freestanding anatase (I41/amd) TiO2 (101) slab with 6 cation layers, 2×1 surface cell, unpassivated surfaces, 1 Ca_Ti and 1 V_O per 39 Å² supercell, dopants in the first (outermost) cation layer / LDA on r2SCAN+rVV10 geometries (remark: not checked against measurements) / solution energy (taking up rock-salt CaO and giving off rutile TiO2): 0.306 eV per Ca / change on doping in the vacuum-level step (face near the dopants minus far face): -1.44 eV
a free-standing (001) film of 6 cation layers cut from monoclinic (P21/c) HfO2, 2×1 cell, bare, doped with 1 Ca for Hf and 1 O vacancy per 53 Å² cell, dopants in the middle layers / LDA on r2SCAN+rVV10 geometries (remark: not checked against measurements) / solution energy (taking up rock-salt CaO and giving off monoclinic HfO2): 1.682 eV per Ca / magnitude of the change on doping in the vacuum-level step: 0.26 eV